With r²SCAN+rVV10, we obtain for B-substituted wurtzite AlN (4.17% cation-site substitution) ((0001) film at -3% biaxial strain, one quasi-random Al46B2N48 cell) (remark: not checked against measurements) an ε⊥(0) relative to c at fixed strain of 7.50 and a static k value along c at fixed strain of 8.89.
Calculations on Ca/Ti co-substituted wurtzite AlN with cation-site fractions of 16.7% Ca and 16.7% Ti (stress-free, one quasi-random Al32Ca8Ti8N48 cell) with r²SCAN yield an ε⊥(0) relative to c at fixed strain of 10.20 and a static k value along c at fixed strain of 12.95.
With r²SCAN+rVV10, we obtain for Zn,O-codoped wurtzite GaN with 2.08% of the cation sites occupied by Zn and 2.08% of the anion sites by O (stress-free, one quasi-random Ga47ZnN47O cell) (remark: not checked against measurements) an ε⊥(0) relative to c at fixed strain of 9.58 and a static k value along c at fixed strain of 10.58.
Calculations on wurtzite AlN with Mg on 4.17% of the cation sites and Hf on 4.17% of the cation sites (stress-free, one quasi-random Al44Mg2Hf2N48 cell) with r²SCAN yield an ε⊥(0) relative to c at fixed strain of 8.02 and a static k value along c at fixed strain of 9.78.
With r²SCAN+rVV10, we obtain for wurtzite AlN with Hf on 12.5% of the cation sites and compensating vacancies on 4.17% of the cation sites (stress-free, one quasi-random Al40Hf6N48 cell) an ε⊥(0) relative to c at fixed strain of 8.51 and a static k value along c at fixed strain of 12.90.
With PBEsol, we obtain for Zn/Hf co-substituted wurtzite Al0.67Sc0.33N with cation-site fractions of 4.17% Zn and 4.17% Hf (stress-free, one quasi-random Al28Sc16Hf2Zn2N48 cell) an ε⊥(0) relative to c at fixed strain of 10.31 and a static k value along c at fixed strain of 15.10.
With r²SCAN, we obtain for wurtzite ZnO with Li on 8.33% of the cation sites and compensating vacancies on 4.17% of the O sites (stress-free, one quasi-random Zn44Li4O46 cell) (remark: not checked against measurements) an ε⊥(0) relative to c at fixed strain of 8.36 and a static k value along c at fixed strain of 9.25.
With HSE06, we obtain for wurtzite Al0.67Sc0.33N with Be on 18.8% of the cation sites and compensating vacancies on 6.25% of the N sites (stress-free, one quasi-random Al23Sc16Be9N45 cell) an ε⊥(0) relative to c at fixed strain of 9.51 and a static k value along c at fixed strain of 15.53.
With PBEsol, we obtain for Y-substituted wurtzite AlN (16.7% cation-site substitution) ((0001) film at +1% biaxial strain, one quasi-random Al40Y8N48 cell) (remark: not checked against measurements) an ε⊥(0) relative to c at fixed strain of 9.82 and a static k value along c at fixed strain of 12.50.
Calculations on Y-substituted wurtzite AlN (4.17% cation-site substitution) (stress-free, one quasi-random Al46Y2N48 cell) with r²SCAN yield an ε⊥(0) relative to c at fixed strain of 8.14 and a static k value along c at fixed strain of 9.66.
Calculations on Be/Sn co-substituted wurtzite AlN with cation-site fractions of 16.7% Be and 16.7% Sn (stress-free, one quasi-random Al32Be8Sn8N48 cell) with r²SCAN yield an ε⊥(0) relative to c at fixed strain of 9.47 and a static k value along c at fixed strain of 11.11.
With LDA, we obtain for B-substituted wurtzite Al0.67Sc0.33N (2.08% cation-site substitution) (stress-free, one quasi-random Al31Sc16BN48 cell) an ε⊥(0) relative to c at fixed strain of 9.95 and a static k value along c at fixed strain of 14.60.
With LDA, we obtain for Gd-substituted wurtzite GaN (8.33% cation-site substitution) (stress-free, one quasi-random Ga44Gd4N48 cell) (remark: not checked against measurements) an ε⊥(0) relative to c at fixed strain of 10.41 and a static k value along c at fixed strain of 11.83.
Calculations on wurtzite AlN with Mg on 18.8% of the cation sites and compensating vacancies on 6.25% of the N sites (stress-free, one quasi-random Al39Mg9N45 cell) with LDA yield an ε⊥(0) relative to c at fixed strain of 8.43 and a static k value along c at fixed strain of 10.56.
Calculations on wurtzite Al0.75Sc0.25N with La on 16.7% of the cation sites ((0001) film at +1% biaxial strain, one quasi-random Al28Sc12La8N48 cell) with r²SCAN (remark: not checked against measurements) yield an ε⊥(0) relative to c at fixed strain of 12.95 and a static k value along c at fixed strain of 16.68.
With PBEsol, we obtain for Er-substituted wurtzite GaN (41.7% cation-site substitution) (stress-free, one quasi-random Ga28Er20N48 cell) (remark: not checked against measurements) an ε⊥(0) relative to c at fixed strain of 11.88 and a static k value along c at fixed strain of 14.75.
With PBEsol, we obtain for Be-substituted wurtzite Zn0.67Mg0.33O (16.7% cation-site substitution) (stress-free, one quasi-random Zn24Mg16Be8O48 cell) (remark: not checked against measurements) an ε⊥(0) relative to c at fixed strain of 8.05 and a static k value along c at fixed strain of 9.14.
With r²SCAN+rVV10, we obtain for Hf-substituted wurtzite Al0.75Sc0.25N (cation-site fraction 18.8%) with compensating cation vacancies (cation-site fraction 6.25%) (stress-free, one quasi-random Al24Sc12Hf9N48 cell) an ε⊥(0) relative to c at fixed strain of 10.42 and a static k value along c at fixed strain of 30.51.
With HSE06, we obtain for Ga-substituted wurtzite AlN (83.3% cation-site substitution) (stress-free, one quasi-random Ga40Al8N48 cell) an ε⊥(0) relative to c at fixed strain of 8.99 and a static k value along c at fixed strain of 10.04.
Calculations on Mg/Ge co-substituted wurtzite GaN with cation-site fractions of 4.17% Mg and 4.17% Ge (stress-free, one quasi-random Ga44Mg2Ge2N48 cell) with r²SCAN (remark: not checked against measurements) yield an ε⊥(0) relative to c at fixed strain of 9.60 and a static k value along c at fixed strain of 10.61.
With r²SCAN+rVV10, we obtain for La-substituted wurtzite Al0.67Sc0.33N (8.33% cation-site substitution) ((0001) film at +1% biaxial strain, one quasi-random Al28Sc16La4N48 cell) (remark: not checked against measurements) an ε⊥(0) relative to c at fixed strain of 11.36 and a static k value along c at fixed strain of 15.72.
Calculations on Gd-substituted wurtzite AlN (8.33% cation-site substitution) ((0001) film at -3% biaxial strain, one quasi-random Al44Gd4N48 cell) with LDA (remark: not checked against measurements) yield an ε⊥(0) relative to c at fixed strain of 8.63 and a static k value along c at fixed strain of 10.10.
Calculations on wurtzite Al0.67Sc0.33N with Ga on 16.7% of the cation sites (stress-free, one quasi-random Al24Sc16Ga8N48 cell) with LDA yield an ε⊥(0) relative to c at fixed strain of 10.09 and a static k value along c at fixed strain of 13.71.
Calculations on wurtzite-phase Al0.75Sc0.25N in which phosphorus occupies 8.33% of the anion positions (stress-free, one quasi-random Al36Sc12P4N44 cell) with r²SCAN+rVV10 yield an ε⊥(0) relative to c at fixed strain of 10.05 and a static k value along c at fixed strain of 14.06.